Sn_As in cubic Al8SbAs7 in F-43m (ordered alloy, 24g site, 4 Al neighbours at a mean 2.47 Å) was studied in r²SCAN with HSE06 band edges (remark: a further charge may be stable; this method missed its lab check), where its most positive stable charge equals 0.00 e and its lowest thermodynamically stable charge state equals -1 e.
Within DD-RSH-CAM, Ni_B in monoclinic Al7BN8 in Cm (ordered alloy) (remark: a charge may not be stable; a further charge may be stable; this method missed its lab check) is found to have a most positive stable charge of 3 e and a lowest thermodynamically stable charge state of -2 e.
N_Sb in tetragonal GaAlSb2 in P-4m2 (ordered alloy) was studied in r²SCAN+rVV10 with HSE06 band edges, where its most positive stable charge equals 0.00 e.
Zr on In's site in InAl3P4 in P-43m (an ordered alloy) was studied in DD-RSH-CAM (remark: a further charge may be stable; this method missed its lab check), where its most positive stable charge equals 1 e and its lowest thermodynamically stable charge state equals 0.00 e.
Within DD-RSH-CAM, Ti_Zn in cubic Zn4SeS3 in P-43m (ordered alloy) (remark: this method missed its lab check) is found to have a most positive stable charge of 2 e and a lowest thermodynamically stable charge state of 0.00 e.
Ge_Sb in monoclinic BiSbTe3 in P2/m (ordered alloy) was studied in DD-RSH-CAM (remark: this method missed its lab check), where its most positive stable charge equals 0.00 e and its lowest thermodynamically stable charge state equals -1 e.
Sr on Zr's site in HfZrO4 in P21 (an ordered alloy) was studied in DD-RSH-CAM (remark: a further charge may be stable), where its most positive stable charge equals 0.00 e and its lowest thermodynamically stable charge state equals -2 e.
C_Zn in tetragonal MgZnSe2 in P-4m2 (ordered alloy) was studied in r²SCAN+rVV10 with HSE06 band edges, where its most positive stable charge equals 2 e.
Vanadium (V, which isn't a vacancy) on Y's site in YAG (Y3Al5O12) in Ia-3d was studied in r²SCAN with HSE06 band edges (remark: a further charge may be stable; this method missed its lab check), where its most positive stable charge equals 2 e and its lowest thermodynamically stable charge state equals -1 e.
Sr_Zn in ZnSe was studied in DFT-HSE06, where its most positive stable charge equals 1 e and its lowest thermodynamically stable charge state equals 0.00 e.
Within DD-RSH-CAM, Pd_i in wurtzite CdS in P6_3mc (remark: a lower state may be missing; a further charge may be stable; this method missed its lab check) is found to have a most positive stable charge of 2 e and a lowest thermodynamically stable charge state of 0.00 e.
Cu_i in cubic Al4Sb3As in P-43m (ordered alloy) was studied in DFT-HSE06 (remark: a lower state may be missing; this method missed its lab check), where its most positive stable charge equals 1 e and its lowest thermodynamically stable charge state equals 0.00 e.